First-principles data

gallium zinc oxide (amorphous, 5 Ga per 1 Zn), H atom (neighbours Ga at 1.54 Å (which has 3 O), Zn at 2.23 Å (4 O); nearest O at 2.63 and 2.66 Å) at an O vacancy holding one H (charge 0; as H on metal; the missing O was bonded to 2 Ga and 1 Zn; nearest metals Ga at 1.6 Å, Zn at 2.1 Å, Ga at 2.8 Å, Ga at 3.1 Å and Ga at 3.2 Å); DFT (r2SCAN) (remark: not checked against measurements; a learned potential made the glass; this form is never the stable one in HSE06); isotropic ¹H HFCC: 6.8 MHz; ¹H HFCC (smallest-magnitude principal component): 5.6 MHz; principal value of A(¹H) with the second-largest magnitude: 6.0 MHz; largest-magnitude principal value of the ¹H hyperfine tensor: 8.7 MHz
amorphous In-Ga-Zn oxide (In:Ga:Zn = 3:2:1), H atom (neighbours Ga at 1.64 Å (which has 4 O), Zn at 1.68 Å (3 O); nearest O at 2.43 and 2.59 Å) at an O vacancy holding one H (charge 0; as H on metal; the missing O was bonded to 1 In, 1 Ga and 2 Zn; nearest metals Zn at 1.9 Å, Ga at 1.9 Å, Zn at 2.4 Å, In at 2.4 Å and Ga at 2.6 Å); DFT (r2SCAN) (remark: not checked against measurements; a learned potential made the glass; this form is never the stable one in HSE06); isotropic ¹H HFCC: 17.9 MHz; ¹H HFCC (smallest-magnitude principal component): 14.6 MHz; principal value of A(¹H) with the second-largest magnitude: 15.7 MHz; largest-magnitude principal value of the ¹H hyperfine tensor: 23.3 MHz